Computed values

We ran DFT-HSE06 on the orthorhombic CsPb2Cl5(100) surface in Immm (4.3 Å film) and found that its ionization energy is 6.81 eV.
We ran r2SCAN+rVV10 on Pb replacing Ag (Pb_{Ag}) in tetragonal LaAgO in P4/nmm (1 in 8) (remark: doubtful) and found that its substitution energy is -0.47 eV.
We ran rev-vdW-DF2 on Au replacing Pd (Au_{Pd}) (9-fold site) in hexagonal CaPd4Ga6 in P-6m2 (1 in 12) and found that its density of states within about 0.4 eV of the Fermi level is 0.350 states/eV per atom.
We ran r2SCAN+rVV10 on the hexagonal Pt3In(0001) surface in P63/mmc (4.6 Å film) and found that its surface energy is 1.71 J/m2.